Computed values

Within r2SCAN, Tb₃Si₂O₆Cl₅ (space group C2/m, no. 12) is found to have an energy of formation of -3.1 eV/atom.
Within r2SCAN, AlTa₂O₆ (space group P4₂/mnm, no. 136) is found to have an energy of formation of -3.1 eV/atom.
Within r2SCAN, Ca₅Ge₂N₆ (space group C2/c, no. 15) is found to have an energy of formation of -0.9 eV/atom.
cubic strontium iron molybdate was studied in r2SCAN, where its energy of formation equals -2.6 eV/atom.
Within r²SCAN+U, BaCo₂(PO₄)₂·H₂O (space group C2, no. 5) is found to have an energy of formation of -2.2 eV/atom.
YNi₂B₂C (yttrium nickel borocarbide) (space group I4/mmm, no. 139) was studied in r2SCAN, where its energy of formation equals -0.6 eV/atom.
Within r2SCAN, Li₁₆Nb₂ON₈ (space group R-3, no. 148) is found to have an energy of formation of -1.0 eV/atom.
Within r2SCAN, Cu₂CdSiSe₄ (space group I-42m, no. 121) is found to have an energy of formation of -0.5 eV/atom.
Within r²SCAN+rVV10, Hg₂GeSiAs₄ (space group I-4, no. 82) is found to have an energy of formation of 0.0 eV/atom.
Within r2SCAN, AgCd2GaS4 (space group I-42m) is found to have an energy of formation of -0.7 eV/atom.
Ba₂SrS₃ (space group P-3m1, no. 164) was studied in r²SCAN+rVV10, where its energy of formation equals -2.5 eV/atom.
Within r²SCAN+U, Bi₂MgMnO₆ (space group R3, no. 146) is found to have an energy of formation of -1.9 eV/atom.
Ba2Y(CO3)2F3 (space group Pbcn) was studied in r2SCAN, where its energy of formation equals -3.0 eV/atom.
Within r2SCAN, LaScGe₂O₇ (space group C2, no. 5) is found to have an energy of formation of -2.8 eV/atom.
Within r2SCAN, Ba₃SrO₄ (space group Cmmm, no. 65) is found to have an energy of formation of -2.8 eV/atom.
Within r2SCAN, Ca₃SeO₆ (space group R-3, no. 148) is found to have an energy of formation of -2.3 eV/atom.
Within r²SCAN+rVV10, HfCl4 (space group P2/c) is found to have an energy of formation of -2.2 eV/atom. Experimentally, it has a formation enthalpy of -239 kcal/mol.
BaSn₂O₃ (space group Cmcm, no. 63) was studied in r2SCAN, where its energy of formation equals -2.0 eV/atom.
Within r2SCAN, K₃IrH₆ (space group Fm-3m, no. 225) is found to have an energy of formation of -0.5 eV/atom.
Pt2SnSe6 (space group C2/m) was studied in r²SCAN+rVV10, where its energy of formation equals -0.5 eV/atom.
Zn₂PdO₄ (space group Imma, no. 74) was studied in r2SCAN, where its energy of formation equals -1.2 eV/atom.
Within r2SCAN, NaLi₃(NH₂)₄ (space group I-4, no. 82) is found to have an energy of formation of -0.5 eV/atom.
Within r2SCAN, LiGdSe2 (space group R-3m) is found to have an energy of formation of -1.9 eV/atom.
Within r²SCAN+rVV10, K₂LaCl₅ (space group Pnma, no. 62) is found to have an energy of formation of -2.6 eV/atom.
Within r2SCAN, Ba₃InRhO₆ (space group R-3c, no. 167) is found to have an energy of formation of -2.3 eV/atom.
AgMnCr₄S₈ (space group F-43m, no. 216) was studied in r2SCAN, where its energy of formation equals -1.0 eV/atom.
Within r2SCAN, NiAs-type TiSe (space group P63/mmc) is found to have an energy of formation of -1.2 eV/atom. Experiment gives TiSe (phase not stated) a formation enthalpy of -222 kJ/mol (298.15 K, provisional value, uncertainty 42 kJ/mol, phase homogeneity range uncertain, calorimetry).
Ba₄Cu₃ScO₉ (space group Pm-3n, no. 223) was studied in r2SCAN, where its energy of formation equals -2.3 eV/atom.
CuBSeS (space group I2₁2₁2₁, no. 24) was studied in r2SCAN, where its energy of formation equals -0.3 eV/atom.
SnTe₂ (tin ditelluride) (space group P-3m1, no. 164) was studied in r²SCAN+rVV10, where its energy of formation equals -0.1 eV/atom.
SrBi5O9 (space group P1) was studied in r²SCAN+rVV10, where its energy of formation equals -1.5 eV/atom.
hexagonal perovskite barium vanadium trisulfide was studied in r2SCAN, where its energy of formation equals -1.6 eV/atom.